Computed values

Q: What does r2SCAN+rVV10 give for the reaction Ti-O + HF → Ti-F + H-O of one molecule with one Ti-O bond in amorphous-phase TiO2 (initial state with the molecule next to one 1.88 Å bond chosen for a low-lying saddle point, target Ti bound to 6 O, departing O bound to 3 Ti at 94° and 131° from the bond) (remark: a learned potential made the glass)?
A: The leaving-group distance d(Ti–O_lg) at the attacked Ti is 1.89 Å, the Ti···F separation of the attacked centre and the guest molecule's F is 2.97 Å, the interatomic distance between the reacting molecule's F and the migrating H is 0.96 Å and the distance between the leaving O and the transferred H is 3.14 Å.